Crystal  Symmetry  Functional  G-modulus [GPa]  Young's modulus of elasticity [GPa]  experiment
HfTiSe₄  P2/m  r²SCAN+rVV10  25  62  -
CdFeCl₄  P4̄2c  r²SCAN+U+rVV10  4  12  -
half-Heusler LiMgSb  F-43m  r²SCAN  29.5  70.8  -
In₃BiTe  P2₁/m  r²SCAN+rVV10  16  39  -
Ba2HfO4  Pbam  r²SCAN+rVV10  46  120  -
Eu₂MgGa₃  Cm  r²SCAN  33  80  -
Ca₃Y₄S₈  R3̄m  r²SCAN  45  110  -
wurtzite LiCl  -  r²SCAN  9  25  LiCl (NaCl structure, Fm-3m): Young's modulus = 47.97 GPa (polycrystal, 298 K, Voigt-Reuss-Hill average of single-crystal constants, from single-crystal elastic constants); LiCl (rock salt, Fm-3m): shear modulus = 19.26 GPa (295 K, Hill average of measured single-crystal constants, ultrasonic pulse)
Pd4ZnIn3  P4/mmm  r²SCAN  34  95  -
In₂GeSe  I4₁/amd  r²SCAN+rVV10  28  72  -
Dy2InTe  P63/mmc  r²SCAN  28  72  -
Ba₆GeO₈  Fm3̄m  r²SCAN  40  102  -
GdWO₄Cl  C2/m  r²SCAN  20  55  -
Pd3S2  R32  r²SCAN  34  93  -
ZnSiF₆  R3̄  r²SCAN  39  88  -
Cs₃Ag₃Bi₂  R3̄m  r²SCAN  6  17  -